Calculated properties

compound	system	method	remark	shortest bond length Mo-Mo [Å]	longest bond length Mo-Mo [Å]	bond length Mo-Cl (to the adsorbate) [Å]
Mo(110) (clean surface)	surface Mo atom (bonded to 10 Mo, and to Cl of the adsorbate; level with the adsorbate-free surface's top heavy atom; one of 3 alike) beside the adsorbed product of the step SiH2Cl2 → SiH2Cl* + Cl*, coverage 0.89 per nm²	r2SCAN+rVV10	the product may have lower forms	2.67	3.15	2.57